First-principles data

At the r2SCAN level, Rh3InSnS2 (R-3m) shows an ab-plane hole mass of 0.25 mₑ and a hole effective mass along the c axis of 0.41 mₑ.